Calculated properties

Q: What does DFT-HSE06 give for As at the N position in AlN (charge +1, spin 1/2, about C3v symmetry, nucleus: Al with 4 N at 1.88 to 1.90 Å, 3.61 Å from the atom with the most spin, mean of 6 alike) (remark: the isotropic part lacks core polarization)?
A: The smallest-magnitude principal value of the ²⁷Al hyperfine tensor is -1.36 MHz, the principal ²⁷Al hyperfine coupling of second-largest magnitude is -2.17 MHz and the principal ²⁷Al hyperfine coupling of largest magnitude is -2.29 MHz.